Simulation summary

Formula	Symmetry	Method	Theoretical smallest direct gap [eV]
ZrCd2O4	Imma	HISS	4.264